DFT results

- Heusler TiFe2Sn [Fm-3m], -1.6% biaxial strain in the (001) plane: GGA-PBEsol density of states within about 0.2 eV of the Fermi level 0.257 states/eV per atom, mean Fermi velocity 1.608 10⁵ m/s, energy relative to the unstrained cell 9.330 meV/atom, mean in-plane stress, positive in tension -6.564 GPa
- HfPd2Se2Te4 [P3m1]: rSCAN density of states within about 0.2 eV of the Fermi level 0.446 states/eV per atom